Sc2TaN3 (space group P6_3/mmc) was studied in r2SCAN, where its G-modulus equals 197 GPa and its elastic modulus equals 473 GPa.

Within r2SCAN, K4LiSn2N3 (space group P1) is found to have a crystallographic density Dx of 2.51 g/cm³, a decomposition energy (negative if stable) of 63 meV per atom and a crystal binding energy relative to isolated atoms of 2.82 eV per atom.

The (110) surface of Cs2RbScF6 (space group Fm-3m) was studied in r2SCAN, where its surface energy per unit area equals 0.32 J/m2.

Within r2SCAN, Mg3HfO5 (space group Pmma) is found to have a magnetization M of 0.00 μ_B/atom.

Within r2SCAN, Nb6Mn6ZnGaSi4 (space group P3) is found to have an enthalpy of formation of -0.46 eV per atom.

an YMgPTe(100) slab (space group Pnma) was studied in r2SCAN+rVV10, where its surface energy per unit area equals 0.78 J/m2.

NiO (space group Fm-3m) was studied in r2SCAN+U, where its bulk modulus B equals 213 GPa. As measured, NiO (Fm-3m) has a bulk modulus of 199 GPa (halite, static compression).

Sr2Ge2Si (space group I4_122) was studied in r2SCAN, where its crystallographic density Dx equals 4.16 g/cm³, its decomposition energy (negative if stable) equals 39 meV per atom, its crystal binding energy relative to isolated atoms equals 3.75 eV per atom and its N(EF) equals 0.56 per eV per atom.

Li3Be2(PO4)F4 (space group I-4) was studied in r2SCAN, where its V/N equals 10.1 Å^3/atom.

spinel Y2MgS4 was studied in r2SCAN, where its calculated bandgap equals 2.27 eV. Experimentally, Y2MgS4 (phase not stated) has a band gap of 2.38 eV (monoclinic).

Within r2SCAN, SrTeF6 (space group P-1) is found to have an enthalpy of formation of -3.00 eV per atom.

CaAl2HfO6 (space group Pbcn) was studied in r2SCAN, where its magnetization M equals 0.00 μ_B/atom.

Within the RPA on a second structure type (on r2SCAN's orbitals), zincblende magnesium telluride (type: rock salt) is found to have a RPA relative energy of the rock-salt structure of 50 meV per atom.

Within r2SCAN, the (211) surface of KBa3La4V8O24 (space group P4/mmm) is found to have a surface energy per unit area of 1.28 J/m2.

Within r2SCAN with spin-orbit coupling, LiTaNb2N4 (space group Pmma) is found to have a signed inversion gap at the r2SCAN level (positive if normal, negative if inverted) of -0.93 eV.

Within G0W0@HSE06 with spin-orbit coupling, hexagonal GST (space group P-3m1) (start: HSE06) is found to have an energy margin of the topological classification (G0W0) of 0.11 eV and a signed inversion gap at the G0W0 level (negative when bands are inverted) of 0.11 eV.